DFT results

Formula; Symmetry; System; measured; Method; Work function [eV]
Co2TiIn; Fm-3m; (311) surface; -; r2SCAN; 4.03
TmFePd₆; P4/mmm; (101) facet; -; r2SCAN; 4.36
rock-salt thorium nitride; -; (100) facet; ThN (Fm-3m): work function 3.1 eV; LDA; 2.33
HfOs₃B; Pm3̄m; (310) facet; -; PBEsol; 4.81
Mo6Co5Si7; C2/m; (100) surface, no spin; -; r2SCAN; 4.44
Hf₂Se₃; Fddd; (100) facet; -; r2SCAN; 3.78
Zr₂AlN MAX phase; -; (112̄0) facet; -; r2SCAN; 3.09
Fe₃Ga₂; R3̄m; (0001) facet; -; r2SCAN; 4.62